DFT results

- MgZnSe2 (P-4m2), Ba on Zn's site, an ordered alloy: HSE06 (remark: this charge state isn't settled) distance from the Ba atom to its nearest neighbour, Se (charge +2) 3.02 Å, displacement of the Ba atom from the lattice site (charge +2) 1.52 Å, distance from the Ba atom to its nearest neighbour, Se (charge 0) 2.99 Å, displacement of the Ba atom from the lattice site (charge 0) 0.02 Å